DFT results

Crystal & Symmetry & System & Method & Remark & Theoretical band gap [eV] & experiment \\
\hline
(11-20)-oriented HgSbAs surface & P3m1 & film thickness 9.9 Å & r2SCAN meta-GGA & - & 0.62 & - \\
ScTa4Fe5 & P4/mmm & - & HSE06 hybrid DFT & - & 0.00 & - \\
CaNbSn & I4/mmm & - & HSE06 hybrid DFT & - & 0.00 & - \\
(100)-oriented Rb2MnHgCl6 surface & Fm-3m & film thickness 14.4 Å & HSE06 hybrid DFT & not the ground state & 1.85 & - \\
Au5Ag6Sn & Immm & (001) surface, 18.4 Å film & HSE12s & - & 0.00 & - \\
Ba2CuP2O8 & - & (001) film, about 13 Å thick & HSE06 hybrid DFT & not the ground state & 3.67 & - \\
VMoNbS6 & Cm & - & DFT-LDA & - & 0.00 & - \\
Ca4PtAu & P4/mmm & - & HSE06 hybrid DFT & - & 0.00 & - \\
(100)-oriented Ba2HfSe4 surface & I4/mmm & film thickness 5.1 Å & HISS & - & 2.78 & - \\
CdO & P6_3/mmc & - & sX-LDA & - & 1.02 & CdO (phase not stated): band gap 0.84 eV (100 K, indirect, thermoreflectance) \\
(11-20)-oriented ScSe surface & P-6m2 & film thickness 12.6 Å & r2SCAN meta-GGA & - & 0.00 & - \\
SrNi3Ge2 & P6_3/mmc & - & HISS & - & 0.00 & - \\
CsKLiAlH6 & F-43m & - & HSE06 hybrid DFT & - & 3.24 & - \\
MgZnBi & C2/m & sheet, 3 layers & HSE06+D3(BJ) & - & 0.00 & - \\
Y2PdAg & P4/mmm & (110) surface, 14.9 Å film & DFT (PBEsol) & - & 0.00 & - \\
Rb2AsSnH & P2_1/m & - & DFT (PBEsol) & - & 0.41 & - \\